First-principles data

| Crystal | Space group | Case | Method | Remark | Result | expt. |
|---|---|---|---|---|---|---|
| tetragonal Cu<sub>4</sub>TiTe<sub>4</sub> | #121 | - | SCAN | doubtful: it includes the strain energy of another functional's geometry | formation energy -0.32 eV per atom | - |
| monoclinic Au<sub>3</sub>Cu<sub>2</sub>(0 0 1) surface | #12 | 4.5 Å thin film | EAM (force field) | - | surface energy 1.80 J/m² | Cu0.4Au0.6 (alloy): mean surface energy = 0.91 J/m² (1123 K) |
| cubic Cu<sub>3</sub>BiS<sub>4</sub> | #215 | - | DFT (LDA) | - | density of states within about 0.4 eV of the Fermi level 0.570 states/eV per atom | - |
| AgZnTe<sub>2</sub> | - | (110)-cut slab, approximately 9 Å thick | SOGGA | - | work function 5.24 eV | - |